First-principles data

Calculations on the YSc2Cu (110) surface in Cmcm (12.7-Å-thick slab) with DFT (PBEsol) yield a N(E) within ~0.2 eV of E_F of 1.339 states/eV per atom. Calculations on the Ta5Rh4Pt (101) surface in P4/mmm (8.4-Å-thick slab) with DFT (PBEsol) yield a N(E) within ~0.2 eV of E_F of 0.835 states/eV per atom. With PBEsol+DMFT, we obtain for Y2CoNi3Si2Ge2 in I212121 a largest screened d-shell local moment in the paramagnetic phase of 0.412 Bohr magnetons, a largest instantaneous d-shell magnetic moment of 1.447 Bohr magnetons and a quasiparticle mass enhancement of 1.376. With SCAN+rVV10, we obtain for Te substituting for Ga in wurtzite GaN in P63mc (1 in 18) a total magnetic moment per cell of 0.934 Bohr magnetons and a largest single-site spin moment (m_max) of 0.221 Bohr magnetons. Calculations on a neutral Pd vacancy (site 1 of 2) in PtPd3Se8 in C2/m (36-atom cell, from the pure elements) with rVV10 yield an energy of formation of 1.8 eV. With MACE-MPA-0 (machine-learned potential), we obtain for Zr3GaN in Cmcm a volume of 17 Å^3/atom. Calculations on Mn2CoZn in P4mm with PBEsol+DMFT yield a calculated energy band gap of 0.0 eV. Calculations on Ru2Pt3 in R-3m with DFT (PBEsol) (remark: without LO-TO splitting) yield a highest phonon wavenumber at q = 0 (without LO–TO splitting) of 270 1/cm.